Calculated properties

| crystal | symmetry | case | theory | remark | result |
|---|---|---|---|---|---|
| HfF4···CH3CH2OH precursor complex on the gas-phase protolysis pathway to Hf(CH3CH2O)F3 + HF | - | in the singlet electronic state | ωB97M-V//ωB97X-D3(BJ) | not checked against measurements | enthalpy minus the summed enthalpies of the isolated reactants, all at 298 K -93.0 kJ/mol |
| CH4 adsorbed on bare TiC(100) | - | coverage 0.82 per nm², intact | vdW-DF2 | the same calculation in r2SCAN+rVV10 missed its lab check | binding energy to the surface (negative if bound) -0.14 eV |
| clean rutile SnO2(110) | - | ordered monolayer of the sulfonic acid C10H5F17O3S (R-SO3H → RSO3* + H*, R = 1H,1H,2H,2H-perfluorodecyl, H* on a surface anion), packing density 2.33 molecules/nm², 1 per supercell | BEEF-vdW on rev-vdW-DF2 geometries | this kind of calculation missed its lab check; sensitive to the slab's thickness; such changes were mostly too negative | surface-dipole contribution to the work function change on coating (vacuum-level step, no band bending) -0.79 eV |
| SiH3CH3* → SiH2CH3* + H* on Br-precovered, Si-terminated TaSi2(10-12) (7.9 Br/nm²) | - | periodic surface cell of 1.53 square nanometres | harmonic transition-state theory on r2SCAN+rVV10//rev-vdW-DF2 | the same calculation in rev-vdW-DF2 missed its lab check on clean surfaces' barriers; the layer has a lower arrangement that the search missed; the surface itself rearranges; the layer rearranges into a higher form than its reference, and a lower one may exist; may include a further rebuilding of the surface; only an estimate, as no saddle converged | common logarithm of the reaction probability per surface collision from the gas phase at 300 °C, layer blocking not included -11.5 |
| a-InZnO (In:Zn = 1:5) | - | Zn atom (bonded to 4 O at 1.91 to 2.03 Å) (the 3rd highest in coupling of 3 such), no defects, quench #4 | r2SCAN with semicore states | such values missed their lab check; a learned potential made the glass | ⁶⁷Zn NMR quadrupolar coupling parameter C_Q -19.4 MHz |
| substitutional Cr on the Al site at the Σ3 (111)[1-10] symmetric tilt grain boundary of CsCl-type RuAl | - | on the most open Al site of the GB, 1 solute/0.62 nm² | DFT-r2SCAN | not checked against measurements | segregation energy relative to a substitutional site in bulk RuAl (negative = favorable segregation) 0.09 eV |
| α-cristobalite SiO2(101) with a surface OCH3 density of 4.9 nm⁻² | - | surface C atom (bonded to 2 H and O, and to O of the adsorbate; 0.1 Å below the adsorbate-free surface's top heavy atom) beside reacted atomic O (turned into OH (with H from the slab, on C)), adsorption density 0.61 nm⁻² | r2SCAN on r2SCAN+rVV10 geometries | other products may be lower | ground-state QTAIM charge of C 1.13 e; atoms-in-molecules (AIM) charge on C with the core vacancy present and its charge counted -0.01 e |
| Ir(Me-amd)(CO)2 adsorbed on Ir(111) precovered with 5.6 CO per nm² | - | 1.61 nm² cell, Me-amd: N,N'-dimethylacetamidinate | rev-vdW-DF2 | this method missed its lab check on clean surfaces | ΔE_ads (negative for stable adsorption) -2.56 eV; adsorption energy relative to that on the clean surface (positive = destabilized) 0.83 eV |
| Si(110) with one Si-H bond per outermost atom, of which 9.6 per nm² are converted to Si-F | - | recoil ejection of F from the surface, T = 0 K, cell area A = 1.25 nm², E_recoil = 7.238 eV, outward and ⊥ surface, F bound to 1 surface Si, height −0.05 Å relative to the topmost atom, single trajectory | r2SCAN molecular dynamics | - | restoring force on F at 6.52 fs 3.95 eV/Å; restoring force on F at 14.16 fs 3.32 eV/Å; restoring force on F at 23.58 fs 2.57 eV/Å; restoring force on F at 35.4 fs 1.40 eV/Å; restoring force on F at 49.9 fs 0.81 eV/Å; restoring force on F at 70.04 fs 0.40 eV/Å |
| α-Al2O3 | R-3c | Y on Al's site next to a vacancy of Al, charge -3, atom: Al with 6 O at 1.79 to 2.00 Å, 2.5 Å from the defect | DFT-r2SCAN | - | Al Bader charge q (ground state) 2.51 e; Bader charge difference Δq of Al (defective minus pristine crystal) 0.00 e |
| bixbyite In2O3 | - | Sn_In–V_In, at In sites with 6 O neighbors (average 2.18 Å) and 6 O neighbors (average 2.19 Å), spin moment 1 μB in the -1 charge state and 0 μB in the -2 charge state, with the -2 charge state in a metastable structure | DFT-r2SCAN | one charge is never the lowest (negative U); the host also self-traps holes; such barriers missed their lab check, and real ones can be far lower | Marcus hole-capture barrier, q = -2 0.09 eV |
| the reaction TiCpCl3* + H* → TiCl3* + CpH* on Si/Ti-terminated Ti5Si3(0001) | - | - | RPBE//rev-vdW-DF2 | the program warned about an electronic state; a much lower path may exist; DFT didn't follow the whole path | activation barrier with respect to the separately adsorbed reactants 2.80 eV |
| HF2⁻-mediated Sc–N bond scission in the ScN model cluster ScCl2(H2O)-NHSc(OH)2(H2O) in water | - | microsolvated by 3 extra waters, 1 mol/L etchant, metal binds the entering ligand first | B3LYP-D4/C-PCM | this method missed its lab check; rough, as its top isn't a saddle; the metal has fewer neighbors than in many solids, so may react far more easily than its film; the metal may hold too few waters; ωB97M-V's barriers on metals are below measured ones; forms with a further bridge, which can be much lower, were left out | G(top) − G(bottom) at 25 °C for the two points that set the ωB97M-V barrier 54.5 kJ/mol |
| the third intermediate in the aqueous cleavage of the Si-N bond of Si(NH2)2(OH)-NHSiH3 (a cluster model of silicon nitride) by acid hydrolysis with H3O⁺ | - | 4 further explicit waters, etchant at 1 mol/L, associative path; at this point: adduct | B3LYP-D4/C-PCM | - | Si–N(leaving group) distance 1.744 Å |
| amorphous phase of In-Ga-Zn-O with 3:2:1 cation stoichiometry | - | Ga atom (bonded to 4 O at 1.84 to 1.93 Å), no defects, quench #8 | LAK on r2SCAN geometries | such values missed their lab check; a learned potential made the glass | C_Q (e²qQ/h) of ⁷¹Ga 8.2 MHz |
| N dangling bond (backed by two Si) with Se in place of the N near the interface of Si2N2O on Si(001) | - | 0.4 Å from interface 1 on the amorphous Si2N2O side | DFT-HSE06 | one site in one model | total spin moment in charge state +1 1 μB; Se–Si bond length, the shortest bond of the Se atom, in charge state +1 2.224 Å; IAO charge of the Se atom, charge state +1 -0.11 e; Hirshfeld spin population of the most spin-polarized atom, Se, charge state +1 0.24 μB |
| a single Sn adatom at a B step (with a triangular microfacet) of Hf(0001) | - | - | transition-state theory on PBEsol | the same calculation in r2SCAN+rVV10 missed its lab check on barriers | periphery-diffusion hopping rate per path along the foot of the step at 25 °C 4.2e+07 s⁻¹; periphery-diffusion hopping rate per path along the foot of the step at 100 °C 3.5e+08 s⁻¹; periphery-diffusion hopping rate per path along the foot of the step at 250 °C 4e+09 s⁻¹; periphery-diffusion hopping rate per path along the foot of the step at 400 °C 1.5e+10 s⁻¹ |
| reaction Mo(N(CH3)2)3(NH)* → Mo(N(CH3)2)2(NH)* + N(CH3)2* on Mo/N-terminated β-Mo2N(001) | - | - | RPBE//rev-vdW-DF2 | this method puts whole depositions too far uphill | ΔEr (each adsorbed species calculated separately) 0.30 eV |
| lone aluminum adatom at a B step on Al(111) whose edge has germanium in every second site | - | - | DFT-PBEsol | the same calculation in r2SCAN+rVV10 missed its lab check on metal adatoms; the adatom is metastable, as it's lower once it enters or rearranges the surface; the added element's arrangement is assumed | adsorption energy at the step foot, relative to the free atom (negative = bound) -3.444 eV |
| m-HfO2 | - | Sr_Hf–H_i, charge 0, spin 1/2, about C1 symmetry, nucleus: Hf with 7 O at 2.04 to 2.23 Å, 3.06 Å from the atom with the most spin | PBEsol on HSE06 geometries | this charge is never the stable one | integrated spin magnetization in the atom's Voronoi volume -0.003 electrons |
| O migration toward the interior of NiSi at its Ni/Si-terminated (010) facet | - | b < a < c setting, 1.7 O/nm², from the most stable surface site to the most stable site within 2.15 Å of the surface | RPBE on rescaled rev-vdW-DF2 geometries | not checked against measurements; a whole plane shifted sideways, so it may depend on the slab's size; a lower route may have been missed | overall classical barrier height (ZPE excluded) 3.54 eV |
| W(110) surface with a 1/2 ML (2×1) oxygen overlayer in threefold sites | - | Ru atom (in O2Ru; bonded to 2 O, and to 3 W of the surface) of reacted RuO4 (split into O2Ru (on W) and 2 × O (on W)), adsorption density 0.88 nm⁻² | r2SCAN on r2SCAN+rVV10 geometries | other products may be lower | ground-state QTAIM charge of Ru 0.26 e; atoms-in-molecules (AIM) charge on Ru with the core vacancy present and its charge counted 0.04 e; Bader electrons gained by the adsorbate upon core-hole creation (overestimates the charge transfer) 1.12 |
| aqueous cleavage of the Si-N bond of Si(SiH3)2(NH2)-NHSiH3 (a cluster model of silicon-rich nitride) by water | - | extra explicit H2O: 3, medium: pure water, mechanism: associative | ωB97M-V/SMD//B3LYP-D4 | this method missed its lab check | Gibbs free energy of association of the separated reactants into the reactant complex at 25 °C 15.9 kJ/mol; activation free energy ΔG‡ from the isolated reactants to TS1 at 25 °C (H transfer with formation of the Si-O bond) 77.8 kJ/mol; ΔG of the first intermediate (adduct) vs. separated reactants at 25 °C 5.5 kJ/mol; Gibbs free energy of TS2 (2 H transfers) relative to the separated reactants at 25 °C 76.5 kJ/mol; relative Gibbs energy of the adduct INT2 (25 °C, separated reactants as zero) 40.3 kJ/mol; Gibbs energy of the third activated complex (breaking of the Si-N bond and transfer of H) minus that of the separated reactants at 25 °C 58.1 kJ/mol |
| gas-phase oxidative addition Rh(acac)(cod) + N2H4 → Rh(acac)(NH2)2(cod) | - | acac: acetylacetonate, cod: 1,5-cyclooctadiene | ωB97X-D3(BJ) | - | r(N···N) in the product, broken bond 2.71 Å; N–N Mayer bond order in the product (cleaved bond) 0.00; shorter new Rh-N bond length in the product 1.99 Å; shorter new Rh-N bond in the product, Mayer bond order 0.99; length of the longer newly formed Rh–N bond in the product 2.03 Å; product Rh-N Mayer bond order, longer of the new bonds 1.04 |